First-principles data

Po3 Ra2 Sr1 in #164, (10-10)-oriented surface, film thickness 8.7 Å
functional: GGA-PBEsol
CBM depth below vacuum: 3.20 eV

Mg2 Si1 in #225, (311)-oriented surface, film thickness 17.2 Å
functional: r²SCAN
CBM depth below vacuum: 3.70 eV

Mg1 Sn1 Sr1 in #62, (001)-oriented surface, film thickness 17.5 Å
functional: HSE
CBM depth below vacuum: 2.07 eV

Cd1 K2 Si1 Te4, thin film exposing the (100) face, approximately 13 Å thick, indexed in the ordered unit cell, with Se on the outermost Te sites
functional: DFT-LDA
CBM depth below vacuum: 3.78 eV

F1 Ga1 S1, atomically thin sheet
functional: HSE
remark: doubtful
CBM depth below vacuum: 3.20 eV

Au1 Br4 Fr5 in #139, (100)-oriented surface, film thickness 7.8 Å
functional: r²SCAN
CBM depth below vacuum: 1.85 eV

V2SnO6 in P-31m, (11-20) surface, 4.9 Å film
functional: HSE
remark: doubtful: this k-mesh is coarse for a metal
CBM depth below vacuum: 4.85 eV

Ge1 Pd1 S3 in #36, atomically thin sheet, 2L
functional: DFT-LDA
CBM depth below vacuum: 4.98 eV

Ca1 O6 Ra2 Se1 in #225, (110)-oriented surface, film thickness 11.7 Å
functional: GGA-PBEsol
CBM depth below vacuum: 3.38 eV

Rb2AgCl7 in C2/m, (010) surface, 10.3 Å film
functional: HSE
CBM depth below vacuum: 6.00 eV

YLuO3 in R3c, (11-20) surface, 11.4 Å film
functional: r2SCAN+D3(BJ)
CBM depth below vacuum: 2.03 eV

scheelite-type LiBiF<sub>4</sub>, (101)-oriented surface, film thickness 14.3 Å
functional: GGA-PBEsol
CBM depth below vacuum: 1.95 eV

Cl3 Rb1 Sn1 in #11, (100)-oriented surface, film thickness 11.0 Å
functional: GGA-PBEsol
CBM depth below vacuum: 2.82 eV

Ca2H3Br in P-3m1, (10-10) surface, 10.0 Å film
functional: HSE
CBM depth below vacuum: 1.17 eV

Al1 O3 Sc1, thin film exposing the (010) face, roughly 8 angstroms thick, using the ordered phase's crystallographic axes
functional: GGA-PBEsol
CBM depth below vacuum: 1.82 eV

Hf2 S4 Se2 Ti1, atomically thin sheet
functional: optPBE-vdW
CBM depth below vacuum: 5.62 eV